[RPBE] Al vacancy on Li-terminated L12 Al3Li(100), most stable of the surface-atom displacements tried in the original surface cell (remark: not checked against measurements; this form of the face wouldn't be stable in equilibrium): effective formation energy (stoichiometric bulk reference, 300 °C) = -0.05 eV
[r2SCAN+rVV10] OH-terminated amorphous Al2O3 (7.2 OH nm⁻²), reaction O-H* + MoO2Cl2 → O-MoO2Cl* + HCl at a full inhibitor layer of butyl(dimethylamino)dimethylsilane (bound by SiMe2(nBu)(NMe2) + H* → SiC6H15* + C2H7N; 2.7 per nm²), less one molecule per cell,, A = 1.11 nm² per cell (remark: one patch of a glass that a learned potential made; the reference layer relaxed to a lower form; the slab has a lower form): Bader charge of the reacting O atom at the transition state = -1.33 e, Bader charge of the reacting H atom at the transition state = 0.50 e, Bader charge of the reacting Mo atom at the transition state = 2.59 e, Bader charge of the reacting Cl atom at the transition state = -0.56 e
[HISS] Cl interstitial in amorphous In-Zn-O (In:Zn = 5:1), site where it sits as a chloride ion in charge state -1, Cl bonded to two In atoms at 2.55 and 2.89 Å, E_F at the CBM, relative to ½Cl2 (remark: a learned potential made the glass; not checked against measurements; one site in one model): defect formation energy E^f[X^q] for q = -1 = -1.55 eV
[DFT-LDA] rutile TiO2 with 2 Al_Ti and 1 V_O per 16-f.u. cell, lowest arrangement found, (100) film at -1% biaxial strain, space group Cm, the ideal rutile cell's axes (remark: not checked against measurements; the rutile cell can't hold a distortion that may lower it; undoped rutile TiO2 comes out much too soft; includes local shifts around the defects): average a-axis polar displacement of titanium atoms = 0.035 Å, mean polar displacement Δ_Ti along b = 0.033 Å, mean Ti polar displacement along the c axis = 0.000 Å, formal-charge ionic polarization = 7.9 μC/cm²
[a collision-limit estimate on r2SCAN-D4//PBE0-D3(BJ)] the gas-phase reaction Sn(CH2tBu)Cl3 → SnCl3 + CH2tBu (remark: not checked against measurements): common logarithm of an upper bound on the high-pressure-limit rate constant in s⁻¹ at 200 °C = -7.5, common logarithm of an upper bound on the high-pressure-limit rate constant in s⁻¹ at 300 °C = -2.6, common logarithm of an upper bound on the high-pressure-limit rate constant in s⁻¹ at 400 °C = 0.8
[RPBE//rev-vdW-DF2] HCOO/W(110) adsorption system (remark: the same calculation in rev-vdW-DF2 missed its lab check): E_form (ref. H2O(g), CH4(g), H2(g)) = 0.98 eV
[PBE0-D3(BJ)] gas-phase reaction SiH(NMe2)3 + H2O → Si(NMe2)3(OH) + H2 (remark: not checked against measurements; the barrier from the reactants' complex may be much higher): H_TS − ΣH(separated reactants) at 298 K, one step = 134.9 kJ/mol, single-step activation entropy from isolated reactants at T = 298 K, p = 1 bar = -165 J/(mol K)
[rev-vdW-DF2] SiH3F_ads → SiH3_ads + F_ads on silicon-terminated TaSi2(10-12): d(F–Si) at the transition state for the bond being cleaved = 2.09 Å, magnitude of the imaginary vibrational wavenumber at the saddle point, slab kept rigid = 168 cm-1, net QTAIM charge on the adsorbate in the transition state = -1.07 e, ZPVE correction to the forward barrier height = -0.04 eV